First-principles data

## amorphous SiO2 with 4.1 OH per nm², MoCl5 adsorbed on a full inhibitor layer of ethanol (bound by EtOH + OH* → C2H5O* + H2O; 3.4 per nm²), less one molecule per cell,, 1.45 nm² cell
optB88-vdW//r2SCAN+rVV10 results
remark: not checked against measurements; one patch of a glass that a learned potential made; the slab has a lower form
molecular adsorption energy, E(surface + molecule) − E(surface) − E(molecule): -1.16 eV

## bare Ru(0001) slab, bis(ethylcyclopentadienyl)ruthenium adsorbed on a full inhibitor layer of 1,2-ethanedithiol (bound by ethanedithiol → C2H5S2* + ½ H2; 3.2 per nm²), less one molecule per cell,, slab cell with a surface area of 1.57 nm²
optB88-vdW//r2SCAN+rVV10 results
remark: not checked against measurements
molecular adsorption energy, E(surface + molecule) − E(surface) − E(molecule): -1.41 eV

## bare W(110), tetrakis(dimethylamido)hafnium adsorbed on a full inhibitor layer of diethyl sulfide (bound by Et2S → C2H5S* + C2H5*; 2.7 per nm²), less one molecule per cell,, 1.48 nm² cell
optB88-vdW//r2SCAN+rVV10 results
remark: not checked against measurements
molecular adsorption energy, E(surface + molecule) − E(surface) − E(molecule): -1.11 eV

## amorphous Al2O3 with 7.2 OH per 100 Å² of surface, (cyclopentadienyl)indium adsorbed, slab cell with a surface area of 1.11 nm²
optB88-vdW//r2SCAN+rVV10 results
remark: not checked against measurements; one patch of a glass that a learned potential made; the adsorbed molecule has a nearly broken bond; the slab has a lower form
molecular adsorption energy, E(surface + molecule) − E(surface) − E(molecule): -1.10 eV

## amorphous Si3N4 with surface densities of 4.3 NH2 and 4.3 NH per nm², trichloro(cyclopentadienyl)hafnium adsorbed on a full inhibitor layer of acetylacetone (enol) (bound by Hacac + NH2* → C5H7O2* + NH3; 3.4 per nm²), slab cell with a surface area of 1.16 nm²
HSE06-D3(BJ)//r2SCAN+rVV10 results
remark: not checked against measurements; one patch of a glass that a learned potential made; the slab has a lower form
molecular adsorption energy, E(surface + molecule) − E(surface) − E(molecule): -1.17 eV

## bare Mo(110) slab, MoCl5 adsorbed on a full inhibitor layer of butanal (bound by butanal → C4H7O* + ½ H2; 5.9 per nm²), slab cell with a surface area of 1.54 nm²
optB88-vdW//r2SCAN+rVV10 results
remark: not checked against measurements; it binds more strongly between the inhibitors; the adsorbed precursor is ionized, so this holds only at about one per cell
molecular adsorption energy, E(surface + molecule) − E(surface) − E(molecule): -1.57 eV

## clean TiN (100) facet, (2,4-dimethylpentadienyl)(ethylcyclopentadienyl)ruthenium adsorbed on a full inhibitor layer of butanal (bound by butanal → C4H7O* + ½ H2; 5.6 per nm²), slab cell with a surface area of 1.78 nm²
optB88-vdW//r2SCAN+rVV10 results
remark: not checked against measurements
molecular adsorption energy, E(surface + molecule) − E(surface) − E(molecule): -0.85 eV

## bare Cu(111) slab, tetrakis(ethylmethylamido)hafnium adsorbed on a full inhibitor layer of pyridine (bound by pyridine → C5H4N* + ½ H2; 4.7 per nm²), less one molecule per cell,, slab cell with a surface area of 1.48 nm²
rev-vdW-DF2//r2SCAN+rVV10 results
remark: not checked against measurements
molecular adsorption energy, E(surface + molecule) − E(surface) − E(molecule): -0.89 eV